crystal	symmetry	experimental value	theory	remark	enthalpy of formation [eV/atom]
Ga2Co4Nb4SbAs	I-4	-	r²SCAN	-	-0.46
In4Al4Se7S	Pm	-	DFT-LDA	doubtful: it includes the strain energy of another functional's geometry	-0.65
GaCo4Sc5	P4/mmm	-	DFT-LDA	doubtful: it includes the strain energy of another functional's geometry	-0.44
Nb2RuTe4	C2/m	-	r²SCAN+SOC	doubtful: it includes the strain energy of another functional's geometry	-0.39
silver selenate	Fddd	formation enthalpy = -94.7 kcal/mol (298 K)	rMS-RPBEl	doubtful: it includes the strain energy of another functional's geometry	-0.27
Co2Sb2TeS	P21	-	revTPSS	doubtful: it includes the strain energy of another functional's geometry	-0.25
Ga2Mg5Ba	Immm	-	PET-MAD-S 1.6 (machine-learned potential)	-	-0.27
InSbS	C2/m	-	PET-OMat-S+D3(BJ) (machine-learned potential)	-	-0.35